Calculated properties

We ran PBEsol on orthorhombic Li2MnBr4 (Amm2) and found that its total magnetic moment per cell is 20 Bohr magnetons and its max. atomic spin moment ms is 4.480 Bohr magnetons.